| formula | system | method | remark | result |
|---|---|---|---|---|
| low-cristobalite SiO₂(101) carrying 4.9 single (Q³) SiOH groups per 100 Å² | reaction O-TaCl3(OH)* + H2O → O-TaCl2(OH)2* + HCl (co-reactant's ligand exchange; following O-H* + TaCl5 → O-TaCl4* + HCl and then O-TaCl4* + H2O → O-TaCl3(OH)* + HCl; the grafted Ta is bonded to one O and one OH of the surface), in-plane supercell area of 1.63 nm² | HSE06-D3(BJ)//r²SCAN+rVV10 with a ωB97M-V cluster correction | not checked against measurements; includes a rearrangement of the surface | adsorption energy before reaction (negative if bound) -1.02 eV |
| pristine monoclinic HfO₂(1̄11) | C atom (in C12H10Co2O6; bonded to 3 C and Co) of reacted dicobalt hexacarbonyl tert-butylacetylene (rearranged), adsorbed at a surface density of 0.76 × 10¹⁴ per cm² | r²SCAN+rVV10 | other products may be lower | shortest bond length C-C 1.42 Å; longest bond length C-C 1.51 Å; bond length C-Co 2.11 Å; height above the adsorbate-free surface's top heavy atom 3.2 Å |